Computed values

When Pd₂Au₃CuSbSi₃ [Pm] is calculated with DFT-PBE, the density of states within about 0.4 eV of the Fermi level is 0.374 states/eV per atom.
We ran EAM (force field) on a hcp Ru(101̄0) slab (11.8 Å film) and found that its surface energy is 2.93 J/m².
We ran DFT (LDA) on wolframite-type ScTaO₄ and found that its density is 7.083 g/cm³, its mean distance to the nearest neighbour is 1.945 Å, its lattice constant a is 4.773 Å, its lattice constant b is 5.625 Å, its lattice constant c is 5.064 Å and its β of the conventional cell is 91.34 °.
We ran DFT (r2SCAN) on the (010) surface of HfTiVN3 [Imm2] (4.4 Å film) and found that its density of states within about 0.2 eV of the Fermi level is 0.367 states/eV per atom and its spin polarisation near the Fermi level is -41.08 %.
When SnGeO4 [I41md] is calculated with DFT (LDA), the energy of mixing from SnO2 and GeO2 in the P42/mnm structure is 46.28 meV/atom.
We ran DFT (r2SCAN) on Ge on the Sb site (site 2 of 2) in Ga₃As₂Sb [P3m1] (1 in 6) and found that its lattice constant a is 4.087 Å, its lattice constant c is 20.22 Å, its mean distance from the doped site to its 4 nearest neighbours is 2.413 Å and its change in volume per atom is -1.597 %.
When P on the C site in cubic VC (1 in 16) is calculated with DFT (LDA), the density of states within about 0.4 eV of the Fermi level is 0.495 states/eV per atom.
We ran PET-OMat-S (machine-learned potential) on TaNiAl₂ [I4̄m2] and found that its elastic constant C44 is 39.87 GPa.